{"compound": "LaTiGe3", "space_group": "P6_3/mmc", "method": "mBEEF", "DOS within ~0.4 eV of EF [states/eV per atom]": 0.305}
{"compound": "NbWIrO9", "space_group": "P3", "system": "neutral O self-interstitial, cell size N_atoms = 36", "method": "LDA", "DOS within ~0.4 eV of EF [states/eV per atom]": 0.324}
{"compound": "Pt4NiCu11", "space_group": "Fmmm", "system": "neutral Cu vacancy (site 4 of 5), cell size N_atoms = 32", "method": "r2SCAN+SOC", "DOS within ~0.4 eV of EF [states/eV per atom]": 0.649}
{"compound": "AgCu3", "space_group": "R-3m", "system": "Li-for-Ag substitution, dopant: Li, 25%", "method": "PBEsol", "DOS within ~0.4 eV of EF [states/eV per atom]": 0.296}
{"compound": "Ti", "space_group": "P6/mmm", "method": "vdW-DF2", "DOS within ~0.4 eV of EF [states/eV per atom]": 1.256}
{"compound": "beta-RhBi2", "method": "HSE06", "DOS within ~0.4 eV of EF [states/eV per atom]": 0.212}
{"compound": "AgCu8In3", "space_group": "Cm", "system": "neutral In vacancy (next to 3 Ag, 12 Cu and 1 In), cell size N_atoms = 36", "method": "HSE06", "DOS within ~0.4 eV of EF [states/eV per atom]": 0.294}
{"compound": "Sc4SiAsS2", "space_group": "P2/m", "system": "neutral As antisite on the S site (site 2 of 2), cell size N_atoms = 32", "method": "PBEsol", "DOS within ~0.4 eV of EF [states/eV per atom]": 0.268}
{"compound": "TiNb2WC2", "space_group": "Pm", "system": "N-for-C substitution (next to 5 Nb and 1 Ti), site fraction 1/8", "method": "r2SCAN", "DOS within ~0.4 eV of EF [states/eV per atom]": 0.417}
{"compound": "Sr2CaAu2", "space_group": "P4/mbm", "system": "neutral Au vacancy, cell size N_atoms = 40", "method": "HSE06", "DOS within ~0.4 eV of EF [states/eV per atom]": 0.509}
{"compound": "Zr3TaPt2Ge4", "space_group": "Cm", "method": "r2SCAN", "DOS within ~0.4 eV of EF [states/eV per atom]": 0.466, "Hill shear modulus [GPa]": 53.67, "E_Hill [GPa]": 145.2, "Poisson's ratio (Voigt–Reuss–Hill average)": 0.353, "longitudinal wave velocity of the polycrystalline aggregate [km s⁻¹]": 4.699, "speed of sound (shear waves, polycrystal) [km s⁻¹]": 2.240}
{"compound": "MgAgSb (magnesium silver antimonide)", "space_group": "I-4c2", "system": "Ge-for-Sb substitution, site fraction 1/8", "method": "HSE06", "DOS within ~0.4 eV of EF [states/eV per atom]": 0.176}
{"compound": "Ru3Ge7", "space_group": "Im-3m", "system": "neutral Ge vacancy (4-fold site), cell size N_atoms = 40", "method": "HSE06", "DOS within ~0.4 eV of EF [states/eV per atom]": 0.355}
{"compound": "NbTi3O8", "space_group": "Cm", "system": "neutral O vacancy (site 3 of 8), cell size N_atoms = 36", "method": "r2SCAN+D3(BJ)-ATM", "DOS within ~0.4 eV of EF [states/eV per atom]": 0.464}
{"compound": "Ti3Pd4", "space_group": "R-3", "method": "r2SCAN+SOC", "DOS within ~0.4 eV of EF [states/eV per atom]": 0.972}
{"compound": "Ge2SbSe3", "space_group": "P-1", "method": "mBEEF", "DOS within ~0.4 eV of EF [states/eV per atom]": 0.206}
{"compound": "Ti4Co7Ge6", "space_group": "Im-3m", "system": "In-for-Ge substitution, site fraction 1/12", "method": "HSEsol", "DOS within ~0.4 eV of EF [states/eV per atom]": 0.560}
{"compound": "MoVS2Se2", "space_group": "P-6m2", "system": "neutral vanadium vacancy, cell size N_atoms = 24", "method": "rev-vdW-DF2", "DOS within ~0.4 eV of EF [states/eV per atom]": 0.386, "spin polarisation of the electronic states near the Fermi level [%]": -0.35, "total spin moment per cell [μ_B]": 0.388, "maximum atom-resolved spin moment [μ_B]": 0.109}
{"compound": "Co3RuNi4Si4", "space_group": "Pm", "method": "PBEsol", "DOS within ~0.4 eV of EF [states/eV per atom]": 0.769, "spin polarisation of the electronic states near the Fermi level [%]": -11.77, "Hill shear modulus [GPa]": 86.54, "E_Hill [GPa]": 230.4, "maximum phonon frequency at Γ (simulation cell) [cm-1]": 426.4, "maximum atom-resolved spin moment [μ_B]": 0.428}
{"compound": "Ta3Si", "space_group": "I-4", "method": "OFR2", "DOS within ~0.4 eV of EF [states/eV per atom]": 0.647}
{"compound": "Zr2TaS6", "system": "neutral S vacancy (next to 2 Ta and 1 Zr) in a sheet, cell size N_atoms = 27", "method": "mBEEF", "remark": "doubtful", "DOS within ~0.4 eV of EF [states/eV per atom]": 0.327}
{"compound": "Pt2NiCu5", "space_group": "Pbam", "system": "neutral Ni vacancy, cell size N_atoms = 32", "method": "r2SCAN+rVV10", "DOS within ~0.4 eV of EF [states/eV per atom]": 0.667}
{"compound": "Mg2IrAl3", "space_group": "R-3m", "system": "neutral H interstitial defect, cell size N_atoms = 24", "method": "PBEsol", "DOS within ~0.4 eV of EF [states/eV per atom]": 0.349}
{"compound": "Zr3PtNi2Zn3", "space_group": "P31m", "method": "r2SCAN", "DOS within ~0.4 eV of EF [states/eV per atom]": 0.664}